Computed values

Ba2Ru (P63mc)
functional: r²SCAN
remark: doubtful: two programs disagree under PBEsol
lattice constant c: 11.29 Å